Relaxed structures from a DFT study of randomly placed Ar atoms on Mo sites in Mo (Im-3m); 6.0 per 100 lattice sites

They can include metastable forms, forms that only their symmetry keeps from distorting, and reference structures, such as a clean host or a free molecule. Many lattices were held, and may come from another functional. Learned potentials proposed many of the starting structures, and made any amorphous part.

A periodic cell (12 Ar and 188 Mo atoms), relaxed in PBEsol with the lattice free:
200
Lattice="-3.136 -6.2717 -12.5378 3.1289 -12.5326 6.2653 -14.1089 -1.5719 4.703" pbc="T T T"
Mo -4.734 -7.768 -10.948
Mo -6.275 -9.403 -9.409
Mo -3.113 -9.371 -9.382
Mo -6.26 -6.275 -9.366
Mo -3.116 -6.273 -9.413
Mo -4.705 -10.945 -7.855
Mo -10.962 -7.825 -7.867
Mo -7.838 -7.843 -7.851
Mo -4.718 -7.829 -7.85
Mo -4.726 -4.702 -7.854
Mo -1.557 -14.063 -7.829
Mo -1.568 -10.958 -7.83
Mo -7.831 -10.942 -7.839
Mo -14.08 -7.787 -7.816
Mo -1.591 -7.845 -7.849
Mo -6.311 -15.638 -6.31
Mo -6.252 -12.516 -6.256
Mo -3.135 -12.511 -6.289
Mo -12.523 -9.41 -6.257
Mo -9.394 -9.409 -6.296
Mo -6.283 -9.402 -6.284
Mo -3.148 -9.403 -6.258
Mo -12.552 -6.285 -6.295
Mo -9.387 -6.306 -6.284
Mo -6.251 -6.291 -6.263
Mo -3.146 -6.286 -6.3
Mo -3.127 -15.653 -6.199
Mo -12.524 -12.583 -6.211
Mo -9.406 -12.522 -6.243
Mo -15.71 -9.346 -6.248
Mo -10.996 -7.914 -4.782
Mo -7.839 -7.834 -4.752
Mo -1.588 -4.709 -4.777
Mo -7.857 -17.252 -4.715
Mo -1.488 -17.228 -4.701
Mo -14.096 -14.102 -4.689
Mo -10.986 -14.073 -4.686
Mo -1.591 -14.103 -4.716
Mo -4.743 -14.036 -4.704
Mo -14.077 -10.959 -4.651
Mo -10.952 -10.984 -4.725
Mo -7.832 -10.965 -4.708
Mo -4.706 -10.98 -4.721
Mo -1.594 -10.973 -4.732
Mo -14.111 -7.829 -4.707
Mo -4.705 -7.837 -4.704
Mo -1.593 -7.836 -4.72
Mo -7.761 -4.69 -4.732
Mo -4.693 -4.724 -4.704
Ar -4.565 -17.186 -4.585
Mo -7.877 -14.094 -4.644
Mo -9.425 -18.79 -3.157
Mo -3.184 -15.689 -3.162
Mo 0.001 -15.684 -3.152
Mo -3.185 -12.524 -3.171
Mo 0.009 -12.513 -3.243
Mo -9.41 -9.436 -3.206
Mo -6.279 -9.398 -3.157
Mo -9.392 -6.258 -3.178
Mo -3.169 -6.292 -3.168
Mo -6.305 -18.834 -3.125
Mo -12.54 -15.654 -3.125
Mo -9.428 -15.687 -3.143
Mo -6.303 -15.648 -3.141
Mo -12.533 -12.522 -3.104
Mo -9.418 -12.54 -3.12
Mo -6.314 -12.513 -3.118
Mo -12.554 -9.405 -3.112
Mo -3.14 -9.41 -3.136
Mo -0.015 -9.401 -3.148
Mo -15.688 -6.289 -3.144
Mo -12.569 -6.323 -3.118
Mo -6.279 -6.287 -3.139
Mo -6.267 -3.153 -3.112
Mo -3.15 -3.125 -3.133
Mo -11.076 -7.839 -1.718
Mo -7.752 -7.828 -1.708
Mo -14.093 -20.3 -1.569
Mo -14.109 -17.205 -1.574
Mo -10.979 -17.232 -1.553
Mo -7.85 -17.247 -1.623
Mo -14.12 -14.106 -1.592
Mo -10.975 -14.131 -1.561
Mo -7.835 -14.127 -1.579
Mo -4.746 -14.143 -1.574
Mo -14.14 -10.972 -1.571
Mo -10.988 -11.007 -1.594
Mo -7.841 -10.993 -1.58
Mo -4.726 -10.985 -1.591
Mo -1.626 -10.874 -1.633
Mo -1.572 -7.865 -1.588
Mo -14.136 -7.838 -1.598
Mo -4.68 -7.846 -1.566
Mo -14.104 -4.711 -1.583
Mo -7.84 -4.696 -1.587
Mo -4.754 -4.714 -1.564
Ar -1.559 -4.671 -1.573
Mo -4.742 -17.258 -1.5
Mo -10.974 -4.732 -1.523
Mo -1.58 -1.466 -1.547
Ar -1.368 -13.855 -1.339
Mo -0.04 -9.376 -0.064
Mo -12.564 -18.766 0.009
Mo -0.01 -15.756 0.008
Mo -12.561 -15.67 -0.011
Mo -6.28 -15.657 -0.009
Mo -3.153 -15.692 0.016
Mo -9.436 -15.648 -0.035
Mo -9.43 -12.572 -0.014
Mo -12.564 -12.545 -0.005
Mo -6.296 -12.533 -0.016
Mo -3.239 -12.522 0.015
Mo -12.633 -9.408 0.018
Mo -6.235 -9.417 -0.022
Mo -3.15 -9.435 -0.011
Ar -9.445 -9.33 0.009
Ar -9.427 -6.618 0.017
Mo -3.213 -6.392 0.018
Mo 0.114 -6.41 0.021
Mo -12.623 -6.273 -0.002
Mo -6.26 -6.252 -0.012
Mo -12.526 -3.216 0.019
Mo -9.416 -3.14 0.001
Mo -6.313 -3.148 0
Mo -3.247 -3.038 0.023
Mo 0.011 -2.934 0.008
Ar 0.169 -12.432 0.135
Ar -1.487 -4.681 1.142
Mo -7.839 -14.07 1.539
Mo -4.721 -10.993 1.543
Mo -4.695 -7.836 1.521
Mo -14.119 -4.697 1.528
Mo -10.956 -4.7 1.539
Mo -11.019 -17.218 1.57
Ar -7.811 -17.248 1.603
Mo -10.96 -14.118 1.557
Mo -4.725 -14.108 1.568
Mo 1.591 -14.144 1.601
Mo -11.009 -11.02 1.566
Mo -7.818 -10.978 1.58
Mo -1.657 -10.976 1.569
Mo 1.518 -10.933 1.57
Mo -14.131 -7.855 1.551
Mo -1.603 -7.863 1.577
Mo -7.813 -4.711 1.599
Mo -4.72 -4.712 1.594
Mo -7.845 -1.588 1.568
Mo -4.721 -1.612 1.562
Mo -1.598 -14.165 1.702
Mo -11.069 -7.846 1.699
Mo -7.743 -7.825 1.717
Mo -12.404 -15.7 3.095
Mo -3.164 -12.566 3.128
Mo -12.489 -12.519 3.073
Mo -9.38 -12.539 3.073
Mo -6.294 -12.54 3.109
Mo -3.195 -9.464 3.085
Mo -12.536 -9.418 3.137
Mo -6.319 -9.438 3.137
Mo -12.489 -6.327 3.1
Mo -6.292 -6.278 3.118
Mo 0.045 -6.172 3.108
Mo -6.287 -3.157 3.119
Mo -12.564 -3.116 3.108
Mo -9.389 -3.082 3.094
Mo -9.357 -15.708 3.155
Mo -6.247 -15.638 3.158
Mo -0.031 -12.568 3.221
Mo -9.418 -9.445 3.205
Ar -0.062 -9.325 3.191
Mo -3.14 -6.275 3.161
Mo -9.395 -6.237 3.191
Mo -10.869 -14.133 4.686
Mo -7.807 -14.136 4.658
Mo -4.698 -14.114 4.707
Mo -4.735 -11.058 4.685
Mo -11.014 -10.977 4.688
Mo -7.833 -10.964 4.698
Mo -1.623 -10.997 4.711
Mo 1.583 -10.946 4.73
Mo -7.859 -7.826 4.742
Mo -1.498 -7.785 4.706
Ar -11.039 -4.761 4.696
Mo -7.796 -4.697 4.719
Mo -1.594 -14.124 4.755
Mo -10.949 -7.919 4.754
Ar -4.598 -7.937 4.774
Ar -9.522 -12.575 6.244
Mo -3.147 -12.54 6.249
Mo -6.259 -12.565 6.261
Mo 0.006 -12.493 6.264
Mo -12.526 -9.383 6.265
Mo -9.397 -9.382 6.292
Mo -6.302 -9.436 6.3
Mo -12.478 -6.235 6.318
Mo -10.998 -14.127 7.86
Mo -7.83 -14.108 7.864
Mo -10.947 -10.968 7.86
Mo -7.811 -10.911 7.856
Mo -9.392 -12.52 9.453

A periodic cell (12 Ar and 188 Mo atoms), relaxed in PBEsol with the lattice free:
200
Lattice="0.0521 -6.3303 -12.5662 -12.5416 -6.2565 3.1568 -6.2787 12.5775 -6.2156" pbc="T T T"
Mo -6.224 6.227 -18.677
Mo -7.788 4.698 -17.202
Mo -9.308 0.015 -15.66
Mo -6.22 0.016 -15.651
Mo -9.374 3.154 -15.666
Mo -15.7 -0.014 -15.59
Mo -3.116 -0.003 -15.642
Ar -12.557 0.052 -15.648
Mo -6.213 3.138 -15.643
Mo -12.508 3.208 -15.606
Mo -6.223 6.271 -15.64
Mo -14.123 -1.583 -14.06
Mo -4.677 -1.579 -14.098
Mo -10.949 -1.502 -14.056
Mo -7.801 -1.455 -14.084
Mo -14.082 1.595 -14.052
Mo -7.809 1.615 -14.099
Mo -4.674 1.559 -14.085
Mo -10.939 4.716 -14.076
Mo -7.804 4.72 -14.076
Mo -17.225 -1.573 -14.047
Mo -17.204 1.59 -14.011
Mo -10.924 1.617 -14.039
Mo -12.585 -6.225 -12.471
Mo -15.635 -3.128 -12.526
Mo -12.524 -3.097 -12.51
Mo -3.087 -3.12 -12.549
Mo -9.435 -3.011 -12.519
Mo -6.297 -3.024 -12.495
Mo -15.643 -0.009 -12.489
Mo -9.388 0.046 -12.522
Mo -6.233 0.037 -12.515
Mo -3.109 -0.003 -12.535
Mo -15.638 3.125 -12.487
Mo -12.517 3.135 -12.488
Mo -9.392 3.145 -12.513
Mo -6.262 3.131 -12.532
Mo -6.286 6.245 -12.541
Mo -9.387 6.265 -12.494
Mo -12.526 0.019 -12.436
Mo -9.631 -6.107 -12.33
Ar -5.039 -7.323 -11.471
Mo -1.513 -4.743 -10.991
Mo -1.539 -1.611 -10.992
Mo -7.81 -1.53 -10.965
Mo -4.666 -1.529 -10.969
Mo -17.23 1.568 -10.951
Mo -7.799 1.575 -10.955
Mo -4.672 1.575 -10.953
Mo -4.675 4.623 -11.028
Mo -10.955 4.671 -10.952
Mo -7.819 7.783 -10.983
Mo -14.101 -7.82 -10.943
Mo -11.014 -7.823 -10.872
Mo -14.084 -4.684 -10.948
Mo -10.999 -4.666 -10.912
Mo -7.868 -4.625 -10.869
Mo -4.616 -4.552 -10.852
Mo -17.206 -1.561 -10.932
Mo -14.104 -1.552 -10.907
Mo -10.962 -1.548 -10.916
Mo -14.083 1.567 -10.907
Mo -10.94 1.575 -10.914
Mo -14.089 4.675 -10.913
Mo -7.814 4.684 -10.926
Mo -7.973 -7.948 -10.848
Mo -12.516 -9.403 -9.352
Mo -9.36 -9.384 -9.357
Mo -12.537 -6.259 -9.358
Mo -3.059 -6.266 -9.376
Mo -15.653 -3.145 -9.389
Mo -9.374 -3.132 -9.392
Mo -6.245 -3.115 -9.38
Mo -3.108 -3.15 -9.426
Mo -15.618 -0.027 -9.397
Mo -12.501 -0.009 -9.361
Mo -9.38 0.012 -9.362
Mo -6.244 -0.008 -9.394
Mo -3.113 -0.027 -9.422
Mo -12.491 3.11 -9.356
Mo -9.388 3.141 -9.358
Mo -6.27 3.088 -9.402
Mo -15.617 3.154 -9.359
Mo -12.513 6.205 -9.359
Mo -9.406 6.229 -9.372
Mo -6.309 6.236 -9.375
Mo -6.132 9.314 -9.358
Mo -9.4 -6.263 -9.343
Mo -6.28 -6.272 -9.335
Mo -12.529 -3.113 -9.346
Mo -4.674 -4.753 -7.851
Mo -1.543 -4.741 -7.873
Mo -4.665 -1.591 -7.863
Mo -1.511 -1.599 -7.865
Ar -4.66 4.644 -7.881
Mo -7.819 -7.868 -7.817
Mo -10.96 -7.849 -7.807
Mo -14.098 -4.716 -7.798
Mo -10.948 -4.701 -7.818
Mo -7.801 -4.739 -7.815
Mo -14.074 -1.587 -7.786
Mo -10.935 -1.571 -7.815
Mo -7.8 -1.588 -7.844
Mo -14.031 1.519 -7.773
Mo -10.935 1.532 -7.801
Mo -4.656 1.483 -7.828
Mo -7.809 1.564 -7.833
Mo -14.112 4.642 -7.804
Mo -10.937 4.644 -7.811
Mo -17.21 4.72 -7.817
Mo -7.856 4.702 -7.789
Mo -10.933 7.737 -7.782
Mo -7.78 7.818 -7.77
Ar -17.222 1.506 -7.705
Mo -3.111 -3.171 -6.352
Mo -12.513 -9.424 -6.266
Mo -12.506 -6.278 -6.25
Mo -9.375 -6.325 -6.267
Mo -6.213 -6.302 -6.267
Mo -9.375 -3.161 -6.272
Mo -6.236 -3.166 -6.285
Mo -6.23 -0.034 -6.295
Mo -3.08 -0.018 -6.295
Mo -15.634 6.239 -6.308
Mo -9.365 6.273 -6.252
Mo -15.605 -3.173 -6.239
Mo -12.486 -3.136 -6.244
Mo -15.579 -0.021 -6.205
Mo -12.464 -0.028 -6.232
Mo -9.347 -0.006 -6.242
Mo -12.486 3.03 -6.231
Mo -15.619 3.135 -6.183
Mo -9.397 3.125 -6.205
Mo -6.293 3.092 -6.23
Mo -3.073 3.101 -6.22
Mo -6.284 6.302 -6.196
Mo -9.345 9.36 -6.178
Mo -6.261 9.429 -6.206
Ar -12.574 6.201 -5.785
Mo -4.641 -4.795 -4.764
Mo -7.743 -1.634 -4.765
Mo -4.655 -1.57 -4.789
Mo -1.546 -1.608 -4.792
Mo -10.935 -7.883 -4.704
Mo -7.811 -4.791 -4.719
Mo -14.055 -4.694 -4.683
Mo -10.931 -4.75 -4.728
Mo -10.943 -1.628 -4.749
Mo -7.746 1.638 -4.746
Mo -4.665 1.604 -4.723
Mo -14.205 4.556 -4.693
Mo -10.872 4.633 -4.705
Mo -7.789 4.74 -4.654
Mo -7.795 7.876 -4.652
Mo -14.207 8.018 -4.68
Mo -14.022 -1.566 -4.631
Mo -14.068 1.511 -4.623
Mo -10.927 1.544 -4.645
Mo -17.231 4.588 -4.606
Mo -4.68 4.714 -4.61
Mo -4.707 7.874 -4.646
Mo -10.854 8.026 -4.592
Mo -17.19 1.575 -4.544
Mo -6.048 -0.125 -3.311
Mo -12.515 -9.415 -3.163
Mo -9.381 -6.353 -3.167
Mo -12.52 -6.294 -3.19
Mo -9.322 -3.325 -3.183
Mo -6.185 -3.338 -3.236
Mo -3.16 0.096 -3.204
Mo -12.495 -3.191 -3.142
Ar -2.876 -3.027 -3.125
Mo -12.537 0.032 -3.11
Mo -12.559 3.133 -3.093
Mo -15.682 3.17 -3.073
Mo -6.288 3.224 -3.12
Mo -3.149 3.173 -3.095
Mo -9.453 3.269 -3.115
Mo -15.665 0.033 -3.025
Ar -8.869 0.008 -2.788
Mo -4.526 -1.889 -1.788
Mo -10.928 -4.717 -1.681
Mo -7.531 -2.02 -1.742
Mo -7.8 -4.855 -1.561
Mo -14.12 -4.628 -1.579
Ar -10.723 -1.374 -1.587
Mo -1.525 -1.556 -1.503
Mo -14.115 -1.538 -1.5
Mo -14.147 1.582 -1.512
Mo -1.674 1.701 -1.53
Mo -11.095 1.769 -1.474
Mo -8.013 2.01 -1.499
Ar -4.986 1.129 -1.233
Ar -7.182 -0.05 -0.328
Mo -6.162 -3.266 -0.086
Ar -12.65 -6.338 -0.036
Mo -12.593 -2.969 0.032
Mo -3.006 -0.006 0.017
Mo -9.35 -3.189 0.078
Ar -11.105 -4.885 1.453

A periodic cell (12 Ar and 188 Mo atoms), relaxed in PBEsol with the lattice free:
200
Lattice="-0.0077 12.5387 6.2562 0.0013 6.2834 -12.5403 -15.7046 0.0071 0.0052" pbc="T T T"
Mo -9.437 6.29 -12.53
Mo -3.124 6.289 -12.524
Mo -10.976 7.843 -10.964
Mo -1.602 7.823 -11.024
Mo -14.13 7.866 -10.965
Mo -7.857 7.857 -11.005
Mo -4.735 7.819 -10.95
Mo -6.302 6.268 -9.453
Mo -15.666 6.254 -9.413
Mo -12.563 6.286 -9.412
Mo -9.447 6.268 -9.4
Mo -3.129 6.265 -9.412
Mo -3.333 9.346 -9.447
Mo -12.555 9.423 -9.408
Mo -9.448 9.406 -9.402
Mo -6.357 9.398 -9.394
Mo -9.45 12.571 -9.399
Mo -6.338 12.589 -9.381
Mo -12.526 12.59 -9.32
Ar -0.265 9.644 -9.119
Mo -1.651 14.296 -8.006
Mo -4.657 4.647 -7.891
Mo -14.152 4.702 -7.868
Mo -7.845 4.708 -7.856
Mo -1.595 7.77 -7.851
Mo -7.883 7.885 -7.876
Mo -4.704 7.872 -7.873
Mo -13.996 10.94 -7.877
Mo -7.858 14.127 -7.866
Mo -14.128 14.18 -7.895
Mo -1.551 4.689 -7.849
Mo -10.974 4.767 -7.849
Mo -14.094 7.796 -7.818
Mo -10.984 7.869 -7.846
Mo -10.967 10.967 -7.83
Mo -7.866 11.007 -7.849
Mo -4.826 11.005 -7.843
Mo -10.96 14.13 -7.837
Mo -4.755 14.127 -7.827
Ar -1.794 11.192 -7.717
Ar -15.573 12.324 -6.404
Mo -15.691 6.237 -6.287
Mo -12.569 6.34 -6.285
Mo -9.464 6.274 -6.272
Ar -6.184 6.263 -6.253
Mo -3.058 6.267 -6.343
Mo -12.524 9.431 -6.267
Mo -9.409 9.413 -6.271
Mo -3.197 9.36 -6.252
Mo -6.327 9.472 -6.265
Mo -9.415 12.557 -6.336
Mo -6.317 12.553 -6.255
Ar -12.712 15.666 -6.348
Mo -9.416 15.702 -6.259
Mo -6.321 15.671 -6.27
Mo -3.204 15.756 -6.313
Mo -0.085 15.788 -6.275
Mo -6.299 18.773 -6.289
Mo -9.353 3.159 -6.235
Mo -12.456 12.504 -6.237
Mo -3.309 12.603 -6.209
Mo -15.626 9.248 -6.126
Ar -1.379 13.863 -4.977
Mo -4.705 4.676 -4.777
Mo -4.701 7.902 -4.759
Mo -14.155 4.738 -4.705
Mo -10.975 4.717 -4.697
Mo -7.865 4.695 -4.662
Mo -1.562 4.698 -4.708
Mo -11.004 7.845 -4.722
Mo -7.872 7.825 -4.675
Mo -1.559 7.78 -4.692
Mo -14.133 7.853 -4.705
Mo -10.984 10.931 -4.719
Mo -7.857 10.965 -4.699
Mo -4.746 10.991 -4.699
Mo -7.821 14.148 -4.734
Mo -4.741 14.136 -4.689
Mo -13.977 14.175 -4.658
Mo -4.729 17.247 -4.72
Mo -14.184 17.293 -4.71
Mo -10.997 17.278 -4.715
Mo -7.865 17.264 -4.718
Mo -1.607 17.26 -4.692
Mo -14.1 10.962 -4.633
Mo -10.912 14.083 -4.627
Mo -1.687 10.798 -4.52
Mo -3.014 6.257 -3.285
Mo -6.296 3.12 -3.159
Mo -3.133 3.129 -3.163
Mo -15.648 6.266 -3.161
Mo -12.553 6.272 -3.175
Mo -6.448 6.27 -3.17
Mo -6.315 9.435 -3.151
Ar -9.381 12.524 -3.209
Mo -12.545 15.699 -3.177
Mo -12.546 3.143 -3.101
Mo -15.677 3.154 -3.119
Mo -9.428 3.157 -3.118
Mo -9.484 6.263 -3.149
Mo -9.451 9.33 -3.133
Mo -15.676 9.402 -3.088
Mo -12.564 9.43 -3.149
Mo -3.133 9.378 -3.14
Mo -3.182 12.509 -3.072
Mo -12.583 12.561 -3.112
Mo -6.25 12.552 -3.123
Mo -15.683 15.713 -3.104
Mo -9.417 15.749 -3.101
Mo -6.308 15.686 -3.132
Mo -3.177 15.688 -3.134
Mo -15.667 12.569 -3.03
Mo -4.711 1.5 -1.56
Mo -14.134 1.563 -1.566
Mo -10.984 1.561 -1.558
Mo -7.859 1.578 -1.551
Mo -1.559 1.589 -1.571
Mo -14.124 4.688 -1.595
Mo -10.989 4.685 -1.573
Mo -7.927 4.699 -1.56
Ar -4.7 4.71 -1.597
Mo -1.488 4.689 -1.605
Mo -14.122 7.891 -1.603
Mo -10.982 7.851 -1.59
Mo -1.508 7.864 -1.575
Mo -14.152 11.018 -1.56
Mo -11.009 11.002 -1.56
Mo -4.705 10.983 -1.572
Mo -14.176 14.113 -1.567
Mo -7.86 14.112 -1.563
Mo -4.71 14.095 -1.574
Mo -1.595 14.124 -1.559
Ar -4.685 7.426 -1.533
Mo -7.903 7.866 -1.546
Mo -7.818 10.946 -1.53
Mo -1.58 10.985 -1.531
Mo -11.017 14.167 -1.507
Mo -15.69 6.292 -0.057
Ar -12.523 15.629 -0.067
Mo -0.001 0.024 0.003
Mo -12.578 0.058 0.028
Mo -6.395 3.023 0.006
Mo -2.982 3.037 -0.009
Mo -15.634 3.132 -0.006
Mo -12.54 3.068 -0.006
Mo -9.454 3.138 0.008
Mo -9.449 6.284 -0.006
Mo -15.684 9.443 -0.002
Mo -9.445 9.425 -0.006
Mo -12.53 9.484 -0.037
Mo -6.33 9.464 0.005
Mo -3.117 9.469 0.016
Mo -12.575 12.509 0.023
Mo -9.429 12.549 0.043
Mo -0.01 12.55 0.008
Mo -6.282 12.56 0.004
Mo -3.151 12.565 0.022
Mo -6.302 15.605 -0.035
Mo -3.151 15.672 -0.017
Mo -0.042 15.663 0.017
Ar -12.604 6.219 0.102
Mo -6.495 6.4 0.103
Mo -2.916 6.37 0.095
Ar -4.703 4.734 1.126
Mo -14.058 4.747 1.486
Mo -1.469 4.746 1.487
Mo -1.577 7.89 1.521
Mo -4.736 11.003 1.55
Mo -10.979 4.697 1.589
Mo -7.91 4.716 1.591
Mo -14.159 7.89 1.558
Mo -10.985 7.885 1.57
Mo -7.874 7.865 1.571
Mo -4.724 7.929 1.647
Mo -14.146 11 1.563
Mo -10.98 11 1.56
Mo -7.859 10.976 1.569
Mo -1.583 10.996 1.555
Mo -14.146 14.11 1.583
Mo -10.969 14.105 1.596
Mo -7.831 14.104 1.589
Mo -4.718 14.112 1.572
Mo -1.605 14.123 1.569
Mo -15.594 6.448 2.972
Mo -3.164 6.349 3.111
Mo -12.562 9.422 3.072
Mo -9.451 9.42 3.127
Mo -3.135 9.449 3.129
Mo -15.686 9.479 3.098
Mo -12.564 12.546 3.136
Mo -6.307 12.538 3.125
Mo -3.146 12.548 3.137
Mo -15.687 12.577 3.131
Mo -9.454 12.555 3.144
Mo -6.299 9.44 3.157
Mo -14.165 11.003 4.682
Mo -10.976 10.991 4.657
Mo -7.852 10.983 4.702
Mo -4.714 10.973 4.702
Mo -1.585 11.026 4.694
